First-principles data

GGA-PBEsol gives the neutral point defect Al$_{P}$ in trigonal Zr$_{6}$Al$_{2}$P (P31m) (54-site supercell) a density of states within about 0.4 eV of the Fermi level of 1.064 states/eV per atom.

r2SCAN+rVV10 predicts that the hexagonal Mg$_{2}$NiSi (10$\bar{1}$0) surface (P6$_{3}$/mmc) (t$_{film}$ = 3.5 Å) has a density of states within about 0.4 eV of the Fermi level of 0.409 states/eV per atom.

GGA-PBEsol predicts that tetragonal Mg$_{5}$PdAl (P4/mmm) has a density of states within about 0.4 eV of the Fermi level of 0.354 states/eV per atom.

r²SCAN predicts that rhombohedral BaScB$_{2}$O$_{6}$ (R$\bar{3}$) has a density of states within about 0.4 eV of the Fermi level of 0.459 states/eV per atom.

r2SCAN+SOC predicts that the point defect Se$_{S}$ in hexagonal titanium monosulphide (TiS) (P6$_{3}$/mmc) (x_Se = 4.17%) has a density of states within about 0.4 eV of the Fermi level of 0.611 states/eV per atom.

HSE predicts that the point defect In$_{Al}$ in tetragonal MoCuAl$_{2}$ (P4/mmm) (x_In = 6.25%) has a density of states within about 0.4 eV of the Fermi level of 0.239 states/eV per atom, a spin polarisation near the Fermi level of 29.11 % and a largest spin moment on one atom of 0.669 μB.

MS-B86bl gives Cr3Si-type Mo$_{3}$Sn a density of states within about 0.4 eV of the Fermi level of 0.569 states/eV per atom.

GGA-PBEsol predicts that Sn substituting for V in CV2 (P-3m1) (16.7% Sn) (remark: doubtful: the average over energy may be far from the value at the Fermi level itself, and can even change the other way) has a density of states within about 0.4 eV of the Fermi level of 0.577 states/eV per atom.

TM gives the point defect C$_{N}$ in orthorhombic Ti$_{4}$BN$_{2}$ (Cmcm) (sublattice concentration 1/12) a density of states within about 0.4 eV of the Fermi level of 0.480 states/eV per atom.

HSE predicts that the point defect Zr$_{Ti}$ in monoclinic TiMoGe$_{4}$ (C2/m) (sublattice concentration 1/6) has a density of states within about 0.4 eV of the Fermi level of 0.279 states/eV per atom.

SOGGA11 gives C substituting for N (site 2 of 7) in HfZr4Ti2N7 (R3m) (4.76% C) a density of states within about 0.4 eV of the Fermi level of 0.356 states/eV per atom.

r²SCAN predicts that hexagonal ScSn$_{3}$ (P6$_{3}$/mmc) has a density of states within about 0.4 eV of the Fermi level of 0.563 states/eV per atom.

WC predicts that the point defect Sr$_{Mg}$ in orthorhombic MgW$_{2}$O$_{6}$ (Pmn2$_{1}$) (sublattice concentration 1/4) has a density of states within about 0.4 eV of the Fermi level of 0.277 states/eV per atom.

GGA-PBEsol predicts that Sc substituting for Zr in HfZrCu2Sn4 (P4mm) (1 in 4) has a density of states within about 0.4 eV of the Fermi level of 0.429 states/eV per atom.

HSE predicts that orthorhombic Ti$_{2}$Co$_{3}$Ir (Pmn2$_{1}$) (remark: doubtful: it relaxed to a cell whose proportions differ from the given one's by over 8%) has a density of states within about 0.4 eV of the Fermi level of 0.436 states/eV per atom.

LDA gives the point defect Ga$_{Ge}$ (site 2 of 5) in trigonal Sn$_{6}$Ge$_{5}$Si (P3m1) (sublattice concentration 1/15) a density of states within about 0.4 eV of the Fermi level of 0.129 states/eV per atom.

r2SCAN+rVV10+SOC predicts that Au substituting for Ru (site 2 of 3) in Ru5NiAl6 (P4/mmm) (1 in 20) has a density of states within about 0.4 eV of the Fermi level of 0.557 states/eV per atom.

optB88-vdW gives tetragonal LaRuIrP$_{2}$ (P4/nmm) a density of states within about 0.4 eV of the Fermi level of 0.370 states/eV per atom.

r²SCAN predicts that the point defect Zr$_{Hf}$ (site 3 of 3) in trigonal Hf$_{3}$Ti$_{3}$C$_{2}$N$_{4}$ (P3m1) (sublattice concentration 1/12) has a density of states within about 0.4 eV of the Fermi level of 0.313 states/eV per atom.

r2SCAN+SOC gives the point defect Zn$_{Au}$ (14-fold site) in rhombohedral Mg$_{4}$Au$_{3}$As (R$\bar{3}$m) (sublattice concentration 1/12) a density of states within about 0.4 eV of the Fermi level of 0.258 states/eV per atom.

v2-sregTM gives the neutral point defect Sb$_{i}$ in monoclinic Au$_{3}$Sb$_{2}$ (P2$_{1}$/c) (30-site supercell) (remark: doubtful: the cell, or its vacuum, may be too small for this result) a density of states within about 0.4 eV of the Fermi level of 0.408 states/eV per atom.

GGA-PBEsol predicts that hexagonal Zr$_{12}$Al$_{5}$InN$_{6}$ (P$\bar{6}$2m) has a density of states within about 0.4 eV of the Fermi level of 0.380 states/eV per atom and an energy of mixing from Zr2InN and Zr2AlN in the P63/mmc structure of 2.454 meV/atom.

TM gives the point defect Cl$_{S}$ (site 1 of 3) in monoclinic PdNb$_{2}$S$_{6}$ (C2/m) (x_Cl = 8.33%) a density of states within about 0.4 eV of the Fermi level of 0.213 states/eV per atom.

AM05 gives the point defect Zr$_{Ti}$ (site 2 of 3) in trigonal Ti$_{3}$WAl$_{2}$C$_{2}$ (P3m1) (sublattice concentration 1/12) a density of states within about 0.4 eV of the Fermi level of 0.387 states/eV per atom.